Ge₇HoRh₃(011̄8) (space group R3̄c, #167) was studied in r²SCAN+rVV10, where its specific surface energy equals 1.52 J/m².
GaNiV₂ (space group Immm, #71) was studied in r2SCAN meta-GGA, where its crystal density equals 7.46 g/cc, its E_compound − E_competing phases equals 1 meV atom⁻¹, its cohesive energy equals 4.51 eV/atom and its electronic DOS g(EF) equals 0.67 per eV per atom.
Within r2SCAN meta-GGA, MgHgZn2O4 (space group I-42m) is found to have a crystal density of 6.67 g/cc, an E_compound − E_competing phases of 96 meV atom⁻¹ and a cohesive energy of 3.61 eV/atom.
Within r2SCAN meta-GGA, the (0001) surface of RbDyO2 (space group R-3m) is found to have a specific surface energy of 0.62 J/m².